Computed values

double perovskite Ba₂MnMoO₆ (Fm-3m, cubic), element: Mn; PBEsol+U+V (U and V by linear response); PBEsol+U+V band gap: 2.86 eV